DFT results

Q: What does HSE06 give for a substitutional Ge impurity at the P site in InP (indium phosphide) (charge 0, spin 1/2, about C1 symmetry, nucleus: In with 3 P at 2.56 to 2.58 Å and 1 Ge at 2.58 Å, 2.58 Å from the atom with the most spin) (remark: sensitive to the k-mesh; the isotropic part lacks core polarization)?
A: The smallest-magnitude principal value of the ¹¹⁵In hyperfine tensor is -77.9 MHz, the principal ¹¹⁵In hyperfine coupling constant of intermediate magnitude is -86.3 MHz and the largest-magnitude principal value of the ¹¹⁵In hyperfine tensor is -88.8 MHz.

Q: What does HSE06 give for Te on O's site in bixbyite In2O3 (Ia-3) (charge +1, spin 1/2, about C1 symmetry, nucleus: In with 6 O at 2.16 to 2.21 Å, 5.2 Å from the atom with the most spin) (remark: this charge is never the stable one; the isotropic part lacks core polarization)?
A: The smallest-magnitude principal value of the ¹¹⁵In hyperfine tensor is 43.6 MHz, the principal ¹¹⁵In hyperfine coupling constant of intermediate magnitude is 44.0 MHz and the largest-magnitude principal value of the ¹¹⁵In hyperfine tensor is 48.3 MHz.